Simulation summary

Calculations on tetragonal Co<sub>4</sub>Pt<sub>5</sub>Cd [P4/mmm, tetragonal] with PET-OMat-S (machine-learned potential) yield a ΔH<sub>f</sub> of -0.1 eV/atom. Calculations on monoclinic CuFeBr<sub>2</sub>I<sub>2</sub> [C2, monoclinic] with HSE06 yield a unit-cell edge length a of 8.901 Å, a b of 11.07 Å, a cell length c of 6.171 Å, a D<sub>calc</sub> of 4.015 g/cm^3, a ⟨d<sub>NN</sub>⟩ of 2.451 Å and a β (conventional cell) of 133.5 degrees. With HSE06, we obtain for tetragonal Pd<sub>5</sub>CuP [P4/mmm, tetragonal] a DOS within ~0.2 eV of E<sub>F</sub> of 0.289 states/eV per atom. With r2SCAN, we obtain for SrPt2Zn3 [C2/m] an average volume per atom of 20 Å³ per atom. With r2SCAN, we obtain for tetragonal SrMoCO<sub>2</sub> [P4/mmm, tetragonal] a D<sub>calc</sub> of 5.829 g/cm^3, a ⟨d<sub>NN</sub>⟩ of 2.173 Å, a unit-cell edge length a of 4.010 Å, a cell length c of 4.032 Å and a mean bond length between the C site and its 2 nearest neighbours of 2.016 Å. With mBJ, we obtain for trigonal Se (shear strain of +1.5% between the [11-20] and [0001] directions) a power reflection coefficient at 589 nm of 28.84 %, a n at 589 nm of 3.289, an absorption index k at 589 nm of 0.301, a n at 193 nm of 1.885 and an absorption index k at 193 nm of 0.905. In experiments on unstrained Se (trigonal, P3121), the refractive index is 2.78 (in the basal plane, 300 K, from 9 to 23 um). With PBEsol, we obtain for VAlF5 [Immm] a ΔH<sub>f</sub> of -3.0 eV/atom. Calculations on orthorhombic HfZr<sub>3</sub>Mo<sub>2</sub>Si<sub>4</sub> [Amm2, orthorhombic] (biaxial ε<sub>∥</sub> = -2%, (001) plane) with HSE06 (remark: doubtful: the average over energy may be far from the value at the Fermi level itself, and can even change the other way) yield a DOS within ~0.2 eV of E<sub>F</sub> of 0.248 states/eV per atom. Calculations on tetragonal Ti<sub>3</sub>Pd<sub>5</sub> [P4/mmm, tetragonal] (ε_[100] = -1.2%, uniaxial) with MS2 yield a DOS within ~0.2 eV of E<sub>F</sub> of 0.630 states/eV per atom. Calculations on monoclinic C<sub>4</sub>H<sub>8</sub>N<sub>2</sub>S<sub>2</sub> [C2/c, monoclinic] with r2SCAN+rVV10 yield a unit-cell edge length a of 12.02 Å, a b of 4.758 Å, a cell length c of 10.54 Å, a D<sub>calc</sub> of 1.667 g/cm^3, a ⟨d<sub>NN</sub>⟩ of 1.224 Å and a β (conventional cell) of 101.4 degrees. With CHGNet 0.3.0 (machine-learned potential), we obtain for orthorhombic Ca<sub>2</sub>PtAu [Amm2, orthorhombic] (ε_[100] = -1.2%, uniaxial) an average volume per atom of 25 Å³ per atom. With PET-OMat-S (machine-learned potential), we obtain for Li2InMnSe4 [P2/m] (remark: without LO-TO splitting) a highest optical phonon frequency at Γ of 267 cm⁻¹. Calculations on hexagonal Co<sub>3</sub>Fe [P6<sub>3</sub>/mmc, hexagonal] with EAM (force field) yield a B<sub>0</sub> of 171 GPa. With PBEsol, we obtain for Ga2Sn4BiAs [Aem2] (+2.4% biaxial strain in the (001) plane) a theoretical electronic band gap of 0.0 eV. With AM05, we obtain for orthorhombic WV<sub>2</sub>C [Cmcm, orthorhombic] (ε_[100] = +1%, uniaxial) a DOS within ~0.2 eV of E<sub>F</sub> of 0.484 states/eV per atom. Calculations on orthorhombic ordered Ge<sub>0.4</sub>Si<sub>0.6</sub> [Imma, orthorhombic] ((010) plane strained biaxially by +2%, remaining dimensions unchanged) with HSE06 yield a theoretical minimum direct band gap of 1.024 eV.